{"formula": "In6PSb5", "sg": "Pmm2", "xc": "hybrid DFT (HSE06)", "calculated VBM–CBM gap [eV]": 0.18}
{"formula": "Ag5Cu3", "sg": "I4mm", "xc": "hybrid DFT (HSE06)", "calculated VBM–CBM gap [eV]": 0.00}